Computed values

Task: estimate the DFT-LDA result for Cs3ZnBr5 [I4/mcm] (remark: doubtful).
Answer: hole eff. mass (directional harmonic avg.) 2.027 mₑ

Q: What does GGA-PBE give for MoW3 [Fm-3m] (remark: doubtful: the k-mesh, or the interpolation on it, may be too coarse)?
A: The electronic DOS in a window of about ±0.2 eV centered on the Fermi energy is 0.508 states/eV per atom and the avg. Fermi velocity vF is 5.269 10⁵ m/s.

Q: What does GGA-PBEsol give for HfNb2TiC4 [C2/m] ((001) in-plane biaxial strain of -1.2%)?
A: The electronic DOS in a window of about ±0.2 eV centered on the Fermi energy is 0.309 states/eV per atom, the strain energy is 6.963 meV per atom and the mean biaxial stress (tension positive) is -8.189 GPa.

Q: What does r2SCAN meta-GGA give for MnAgAl2 [P4/mmm]?
A: The electronic DOS in a window of about ±0.2 eV centered on the Fermi energy is 0.361 states/eV per atom, the avg. Fermi velocity vF is 6.027 10⁵ m/s, the spin polarisation of the electronic states near the Fermi level is 3.87 % and the maximum spin magnetic moment on a single atom is 2.834 μB.

Q: What does PET-OMat-S (machine-learned potential) give for MgYAuCd [F-43m]?
A: The compression modulus is 67 GPa.

Q: What does PET-OMAD-S (machine-learned potential) give for HfPdGe [P4/nmm] (remark: without LO-TO splitting)?
A: The maximum zone-center phonon frequency (no LO-TO splitting) is 231 cm^-1.

Q: What does rev-vdW-DF2 give for GeSb2Te4 [R3m]?
A: The cell length a is 4.282 Å, the c is 41.23 Å, the calculated density is 6.289 g/cm³, the average nearest-neighbor distance ⟨dNN⟩ is 2.993 Å, the shortest Sb–neighbor distance in the first coordination shell is 3.013 Å and the maximum first-shell bond length around antimony is 3.209 Å.
Measurements on GeSb2Te4 (stable, layered, R-3m) find a density of 6.467 g/cm³ (calculated from lattice parameters).

Task: estimate the GW (G0W0 from PBE) result for GaAlN2 [P3m1] ((0001) in-plane biaxial strain of +1%).
Answer: theoretical VBM–CBM gap 3.82 eV